Calculated properties

We ran HSE06 (partly with r²SCAN force constants) + T-matrix and Boltzmann transport on the Co_Ga defect in rhombohedral ZnInGaO4 (R3m, #160) (ordered model, neutral, 2 unpaired electrons, 1e20 defects/cm³, 300 K, relaxation-time approximation) (remark: the same calculation in r2SCAN missed its lab check; leaves out scattering by the defect's spin or reorientation; the real, disordered material conducts heat much less well) and found that its frequency below which phonons carry 50% of the heat is 1.8 THz and its phonon mean free path ℓ at which the normalised accumulated κ is 50% is 180 nm.
When the Na_i defect in cubic BAs (charge +1, no free-carrier scattering, 1e20 defects/cm³, 300 K, relaxation-time approximation) is calculated with HSE06 (partly with r²SCAN force constants) + T-matrix and Boltzmann transport (remark: the same calculation in r2SCAN missed its lab check on dopants that give free carriers), the frequency below which phonons carry 50% of the heat is 3.1 THz and the phonon mean free path ℓ at which the normalised accumulated κ is 50% is 550 nm.
When the Pb_Mg defect in rocksalt MgO (neutral, 1e20 defects/cm³, 300 K, relaxation-time approximation) is calculated with r²SCAN + T-matrix and Boltzmann transport (remark: this method missed its lab check), the frequency below which phonons carry 50% of the heat is 6.8 THz and the phonon mean free path ℓ at which the normalised accumulated κ is 50% is 20 nm.
We ran HSE06 (partly with r²SCAN force constants) + T-matrix and Boltzmann transport on the As_Ga defect in α-Ga2O3 (charge +2, no free-carrier scattering, 1e20 defects/cm³, 300 K, relaxation-time approximation) (remark: the same calculation in r2SCAN missed its lab check on dopants that give free carriers; the defect's scattering is probably a little low) and found that its frequency below which phonons carry 50% of the heat is 2.5 THz and its phonon mean free path ℓ at which the normalised accumulated κ is 50% is 60 nm.
We ran HSE06 (partly with r²SCAN force constants) + T-matrix and Boltzmann transport on the C_P defect in zincblende BP (charge -1, no free-carrier scattering, 1e20 defects/cm³, 300 K, relaxation-time approximation) (remark: the same calculation in r2SCAN missed its lab check on dopants that give free carriers; from a small supercell, whose images affect the defect strongly) and found that its frequency below which phonons carry 50% of the heat is 4.9 THz and its phonon mean free path ℓ at which the normalised accumulated κ is 50% is 720 nm.
When the Ta_C defect in 4H-SiC (4H polytype, quasi-cubic (k) C site, charge +1, Ta relaxed off the site, no free-carrier scattering, 1e20 defects/cm³, 300 K, relaxation-time approximation) is calculated with PBEsol (partly with r²SCAN force constants) + T-matrix and Boltzmann transport (remark: the same calculation in r2SCAN missed its lab check on dopants that give free carriers; the defect's scattering is probably a little low; from a small supercell, whose images affect the defect strongly), the frequency below which phonons carry 50% of the heat is 2.3 THz and the phonon mean free path ℓ at which the normalised accumulated κ is 50% is 310 nm.
We ran r²SCAN + T-matrix and Boltzmann transport on the C_i defect in wurtzite AlN (charge +2, no free-carrier scattering, 1e20 defects/cm³, 300 K, relaxation-time approximation) (remark: this method missed its lab check on dopants that give free carriers; the defect's scattering is probably a little low) and found that its frequency below which phonons carry 50% of the heat is 3.1 THz and its phonon mean free path ℓ at which the normalised accumulated κ is 50% is 180 nm.
When the Sb_Ga defect in zincblende GaAs (charge +1, 1 unpaired electron, no free-carrier scattering, 1e20 defects/cm³, 300 K, relaxation-time approximation) is calculated with HSE06 (partly with r²SCAN force constants) + T-matrix and Boltzmann transport (remark: the same calculation in r2SCAN missed its lab check on dopants that give free carriers; the defect's scattering is probably a little low; leaves out scattering by the defect's spin or reorientation; from a small supercell, whose images affect the defect strongly), the frequency below which phonons carry 50% of the heat is 2.4 THz and the phonon mean free path ℓ at which the normalised accumulated κ is 50% is 82 nm.